Calculated properties

YAg3P2S8 [C2/c]; r2SCAN meta-GGA; phonon frequency ω of the mode with the highest Raman intensity: 413 1/cm; Raman peak area percent (strongest line): 35; absolute Raman scattering efficiency of the strongest line: 1300 ×10⁻⁹ per cm per sr; total Raman efficiency S_tot: 3700 ×10⁻⁹ per cm per sr; average electronic contribution to the dielectric constant: 5.65